formula	theory	remark	log10 of the reverse rate coefficient in s⁻¹ per surface site at 300 °C, for unit coverages of the reacting species
the reaction Al(CH3)3* + MoF6* → Al(CH3)3F* + MoF5* on Mo(110)	harmonic transition-state theory on optB88-vdW//rev-vdW-DF2	the same calculation in rev-vdW-DF2 missed its lab check on barriers; only an estimate, as no saddle converged	-1.3